Calculated properties

| compound | case | method | remark | result |
|---|---|---|---|---|
| Si(100) 2×1 with both atoms of every dimer bearing one Cl | etch step (*Si)2(*SiCl)Si• + C2F6(g) → (*Si)2(*SiCl)SiF + CF3(CF2)(g) (the dangling bond taking F from C2F6), 1.18 nm² surface cell | HSE06-D3(BJ)//r2SCAN+rVV10 | not checked against measurements | adsorption energy before reaction (negative if bound) -0.19 eV; reaction energy (from the separated reactants to the separated products) -0.30 eV; reaction energy (from the separated reactants to the adsorbed products, before desorption) -0.49 eV; desorption energy of the gaseous product 0.20 eV |
| single-silanol-terminated (101) surface of α-cristobalite SiO2 with a hydroxyl density of 4.9 nm⁻² | etch step (*O)2SiF2 + H2S(g) → (*O)SiF2(SH) + *OH (H2S breaking the Si-O back bond; once the site has reacted with 1 HF), 1.63 nm² surface cell | HSE06-D3(BJ)//r2SCAN+rVV10 with a ωB97M-V cluster correction | not checked against measurements | adsorption energy before reaction (negative if bound) -0.50 eV; reaction energy (from the separated reactants to the product) 0.46 eV |